DFT results

| formula | space group | functional | remark | net magnetic moment [μB per atom] |
|---|---|---|---|---|
| Cd2InAsS2 | Cmc21, orthorhombic | r²SCAN+rVV10 | - | 0.0 |
| MoAlSi | P3112, trigonal | GGA-PBEsol | - | 0.0 |
| Nd2Cu2O5 | Pbam | r²SCAN+U | 4f moments left out | 0.0 |
| Li3Ag5Si4P8 | P2 | r²SCAN | - | 0.0 |